DFT results

- amorphous Zn2SiO4, reaction Zn-O + HF → Zn-F + H-O of one molecule with one Zn-O bond, at one 2.01 Å bond picked for a low transition state, with the attacked Zn bonded to 4 O, and the leaving O to 1 Si and 3 Zn at angles of 106°, 112° and 113° to the bond, before the molecule comes: r2SCAN+rVV10 (remark: a learned potential made the glass) Bader charge on the attacked Zn atom 1.37 e, Bader effective charge of the departing O atom -1.44 e
- Si(001) with an overlayer of Si3N4, Si atom (bonded to 4 Si at 2.30 to 2.48 Å; 3.5 Å from the defect's centre; 2.6 Å into the Si from the interface) at an N dangling bond (backed by two Si) with added H (charge +2; 0.1 Å into the amorphous Si3N4 from the interface) in a stack: HSE06 hybrid DFT (remark: one small model of the interface; includes a wider rearrangement of the stack) ground-state IAO charge of Si -0.10 e
- reaction Ru(C6H6)(chd)* → Ru(chd)* + C6H6* on Ru(10-11), chd: 1,3-cyclohexadiene: r2SCAN+rVV10//rev-vdW-DF2 (remark: this method puts whole depositions too far uphill; an adsorbate's ring lies on the surface, and has nearly left its metal) reaction energy relative to isolated adsorbed species, without coadsorbate interactions -3.58 eV
- near-interface trivalent silicon (two Si back bonds, one O back bond), Al2O3 on Si(001), 0.6 Å into the Si from interface 1, the upper (001) face of Si against Al2O3, total charge -1, reaction: Si-H + H in a bond of the channel → bare Si + H2: r2SCAN + transition-state theory with a kT/h prefactor (remark: one path at one site in one model; the bonds that change differ from those named; the same calculation in HSE06 missed its lab check) log10(kf/s⁻¹) with zero-point energy correction at 125 °C 1.7, log10(kf/s⁻¹) with zero-point energy correction at 400 °C 6.5, zero-point-corrected log10 of the reverse reaction rate in s⁻¹ at 125 °C 1.0, zero-point-corrected log10 of the reverse reaction rate in s⁻¹ at 400 °C 6.1
- amorphous In-Ga oxide (In:Ga = 1:5), O atom (of a hydroxyl; neighbours Ga at 1.84 Å (which has 4 O), In at 2.15 Å (6 O); H at 0.987 Å; 0.99 Å from the defect) at interstitial H (charge +1; as a hydroxyl; nearest metals Ga at 2.2 Å, Ga at 2.5 Å, In at 2.6 Å, Ga at 2.8 Å and Ga at 3.0 Å), 1 eV broadening, energy scale calibrated to ZnO's measured peak: LAK with a full core hole on r2SCAN geometries (remark: not checked against measurements; a learned potential made the glass) O K-edge absorption intensity at the top of peak 1 of 2 (as a cross section) 1.03 Mb, peak absorption cross section at the oxygen K edge (2nd peak out of 2) 1.40 Mb
- amorphous GeO2, reaction Ge-O + HCl → Ge-Cl + H-O of one molecule with one Ge-O bond, at one 1.74 Å bond picked as typical, with the attacked Ge bonded to 4 O, and the leaving O to 2 Ge at an angle of 127° to the bond: r2SCAN on r2SCAN+rVV10 geometries (remark: not checked against measurements; a learned potential made the glass) energy of the molecular precursor state relative to the gas-phase molecule plus the empty glass -0.20 eV
- exit-channel complex of the gas-phase Ga(CH3)3 + NH2 → Ga(CH2)(CH3)2 + NH3 abstraction, multiplicity: doublet: PW6B95-D3(BJ)//ωB97X-D3(BJ) (remark: not checked against measurements) 298 K enthalpy referenced to the isolated reactants -90.4 kJ/mol
- perovskite cell of 8 CaTiO3 units with co-substitution of 2 Ca by Sr and 2 Ti by Hf, single quasirandom supercell relaxed to zero stress, Cc, pseudocubic axes ordered a ≤ b ≤ c: DFT-LDA (remark: not checked against measurements) unit-cell edge length a 3.825 angstrom, b-axis lattice constant 3.825 angstrom, c 3.884 angstrom, cell volume per formula unit 56.84 Å^3
- the aqueous cleavage of the Si-O bond of Si(CH2OH)(OH)2-OSiH3 (a cluster model of a low-k film or a silane's monolayer) by water, 3 further explicit waters, in pure water, associative path: r2SCAN-D4/SMD//B3LYP-D4 (remark: this method missed its lab check; in ωB97M-V/SMD it lies below a neighboring minimum, so is no barrier from that side) free energy of activation from the separated reactants to the first transition state at 25 °C (Si–O bond formation with 2 hydrogen transfers) 58.9 kJ/mol, Gibbs free energy of TS2 (Si–O bond cleavage with H transfer) relative to the separated reactants at 25 °C 64.5 kJ/mol
- bare, unpassivated (10-10) GaN, intact adsorbed O2, θ = 1.01 nm⁻²: r2SCAN on r2SCAN+rVV10 geometries adsorbate-induced VL shift vs. the surface before adsorption 0.73 eV
- AlH(CH3)2* → Al(CH3)2* + H* on Al3Ti(110), Al-terminated, 3.6 N(CH3)2 nm⁻² precoverage, in-plane cell area 1.4 nm²: RPBE//rev-vdW-DF2 (remark: the layer rearranges into a higher form than its reference, and a lower one may exist; any barrier to entering the layer is left out; only an estimate, as no saddle converged) saddle-point energy with respect to the gaseous reactant 0.04 eV
- near-interface O interstitial in the o-Hf0.5Zr0.5O2(100)/a-Al2O3 stack, 0.6 Å into the orthorhombic Hf0.5Zr0.5O2 from interface 1, bonded to 1 Hf + 1 O + 1 Zr at charge 0, bonded to 2 Al + 1 Hf + 1 Zr at charge -2, Fermi level at the VBM of orthorhombic Hf0.5Zr0.5O2, against O2 molecules: HISS (remark: one site in one model; not checked against measurements) ΔHf (q = 0) 1.01 eV